DFT results

bare Si(111), with adatoms and rest atoms (2×2), surface Si atom (bonded to 3 Si, and to Cl of the adsorbate; 1.2 Å below the adsorbate-free surface's top heavy atom) beside reacted HfCl4 (split into Cl3Hf (on Si) and Cl (on Si)), coverage 0.65 per nm² by HSE06 ΔSCF on r2SCAN+rVV10 geometries (remark: its lab check passed, but had no case like this; the real surface's full reconstruction is left out; other products may be lower) -> core-level Si 2p3/2 binding energy (from the vacuum level of the adsorbate-free surface, calibrated to one measured line) 105.05 eV, core-level Si 2p3/2 binding-energy shift (relative to the substrate's own line) 0.95 eV
trimethylsilylated α-cristobalite SiO₂(101) (2.4 OSiMe3/nm², 2.4 OH/nm²), surface Si atom (bonded to O and 2 C, and to O of the adsorbate; 1.2 Å below the adsorbate-free surface's top heavy atom) beside reacted butanal (turned into C5H11O (with CH3 from the slab, on Si)), coverage 0.61 per nm² by r2SCAN ΔSCF on r2SCAN+rVV10 geometries (remark: its lab check passed, but had no case like this; one of several forms of this termination; other products may be lower) -> core-level Si 2p3/2 binding energy (from the vacuum level of the adsorbate-free surface, calibrated to one measured line) 106.25 eV, core-level Si 2p3/2 binding-energy shift (relative to the substrate's own line) -1.60 eV, initial-state part of the Si 2p3/2 shift (relative to the substrate's own line) -1.40 eV, final-state (screening) part of the Si 2p3/2 shift (relative to the substrate's own line) -0.20 eV